Simulation summary

RPBE predicts that Au₂ClI (R-3m, No. 166) has an atomic volume of 26.4 Å³ per atom. WC predicts that Ni₂CuInSb (P3m1, No. 156) has an atomic volume of 15.8 Å³ per atom. r²SCAN predicts that Ni4SiGe (P-6m2) has an atomic volume of 11.1 Å³ per atom. PBE+U gives Gd₃In₂As₄ (Pnnm, No. 58) an atomic volume of 27.2 Å³ per atom. rev-vdW-DF2 predicts that CrTaTe₄ (P2/m, No. 10) (-1% axial strain in the [010] direction) has an atomic volume of 26.6 Å³ per atom. MACE-MPA-0+D3(BJ) (machine-learned potential) gives GeSiO₄ (P-3m1, No. 164) (P = 2 GPa) an atomic volume of 18.8 Å³ per atom. CHGNet 0.3.0 (machine-learned potential) predicts that WPt (Pmma, No. 51) ((100)-plane biaxial strain: -1%) has an atomic volume of 15.5 Å³ per atom. optB88-vdW gives MoSSe (P63mc) an atomic volume of 19.9 Å³ per atom. LDA gives ScTlS2 (P63/mmc) (+1% biaxial strain in the (10-10) plane) an atomic volume of 21.8 Å³ per atom. GGA-PBE predicts that ZrSi₆C₄Ge₃ (R3m, No. 160) has an atomic volume of 14.8 Å³ per atom. vdW-DF-cx predicts that InGaPSb (Pmm2, No. 25) ((100)-plane biaxial strain: -2.4%) has an atomic volume of 26.8 Å³ per atom. GGA-PBEsol predicts that InGaAlP₃ (P3m1, No. 156) has an atomic volume of 21.9 Å³ per atom. GGA-PBE gives InGa₂Al₃N₆ (P3m1, No. 156) an atomic volume of 11.9 Å³ per atom. MACE-MPA-0 (machine-learned potential) gives GaLu3O6 (R3) an atomic volume of 12.7 Å³ per atom. PET-MAD-S 1.6 (machine-learned potential) gives Mg₄Se₃Te (P3m1, No. 156) an atomic volume of 28.1 Å³ per atom. MACE-MPA-0 (machine-learned potential) predicts that Ta₃CN₂ (P-3m1, No. 164) has an atomic volume of 11.0 Å³ per atom.